Computed values

When a (112) slab of tetragonal UCo₂P₂ in P4/nmm, #129 (top layer Co, then P) is calculated with DFT-r2SCAN, the direction-averaged surface stress (tensile positive) is 1.3 N/m.
When a neutral Y vacancy in hcp Y in P6₃/mmc, #194 (Y-rich) is calculated with DFT-r2SCAN, the ΔE_f is 2.23 eV.